DFT results

compound; case; method; remark; specific resistance added to the clean boundary's [fΩ m²]; specific resistance [fΩ m²]; mean electron reflection probability [%]; Landauer conductance per area [×10¹⁵ S/m²]
O segregated to the Σ3 (112)[1-10] coherent twin STGB in body-centred cubic W; interstitial site, solute coverage 1.36 atoms/nm²; PBEsol + Landauer transport; "the same calculation in r2SCAN missed its lab check on pure metals' clean boundaries; the functionals differ widely on the added resistance; may not be converged"; 0.074; 1.04; 48.9; 0.4707